Calculated properties

r2SCAN predicts that InP (P63mc) (wurtzite structure, in tension along [10-10], other stresses relaxed) has a bond distance r_In–P (bond with the largest elongation, ε_tensile = 0%) of 2.555 Å, a bond distance r_In–P (bond with the largest elongation, ε_tensile = 1%) of 2.564 Å, a bond distance r_In–P (bond with the largest elongation, ε_tensile = 2.5%) of 2.580 Å, a bond distance r_In–P (bond with the largest elongation, ε_tensile = 5%) of 2.608 Å, a bond distance r_In–P (bond with the largest elongation, ε_tensile = 7.5%) of 2.642 Å and a bond distance r_In–P (bond with the largest elongation, ε_tensile = 10%) of 2.681 Å.